Within LDA, 2H-silicon carbide (initialized in the wurtzite phase) is found to have a ΔEf of -0.26 eV atom⁻¹. As measured, SiC (cubic, F-43m) has a formation enthalpy of -66.9 kJ/mol (298 K).